DFT results

We ran HSE on interstitial arsenic in ordered ZnSe0.25S0.75 (space group No. 215) (an ordered alloy) (remark: the guest may have taken a host atom's site) and found that its distance from the As atom to its nearest neighbour, S (charge +3) is 2.29 Å.